DFT results

hexagonal SrYS2 in P63/mmc by r²SCAN (remark: the magnetic order is undecided) => largest atomic moment 0.19 μB, size of the spin polarisation at Fermi level 2 %
orthorhombic Zr3B4 in Immm by r²SCAN (remark: the magnetic order is undecided) => largest atomic moment 0.05 μB, magnetisation 0.03 T, size of the spin polarisation at Fermi level 30 %, lead of parallel spins over the best other order 1 meV per magnetic atom
cubic lanthanum titanium trioxide in Pm-3m by r²SCAN => largest atomic moment 0.16 μB, magnetisation 0.06 T, size of the spin polarisation at Fermi level 9 % [experiment: LaTiO3 (orthorhombic, Pnma): ordered moment = 0.45 μB (for Ti, 10 K); LaTiO3 (phase not stated): saturation moment per atom = 0.0014 μB (polycrystal, 4.2 K, weak ferromagnet, approximate value)]
tetragonal ZrVAs in I4/mmm by r²SCAN => largest atomic moment 1.15 μB, magnetisation 0.00 T, size of the spin polarisation at Fermi level 0.0 %, lead of parallel spins over the best other order -34 meV per magnetic atom